Calculated properties

Q: What does r2SCAN meta-GGA give for BaSi7P10 [P1]?
A: The formation energy is -0.4 eV atom⁻¹.

Q: What does r2SCAN meta-GGA give for AgRbC2 [P4_2/mmc]?
A: The formation energy is 0.3 eV atom⁻¹.